{"compound": "ordered Zr₀.₅Ti₀.₅SSe", "space_group": "Cm", "method": "r2SCAN+D3(BJ)-ATM", "remark": "doubtful: it includes the strain energy of another functional's geometry", "energy of mixing from ZrSSe and TiSSe in the P63mc structure [meV/atom]": 21.78}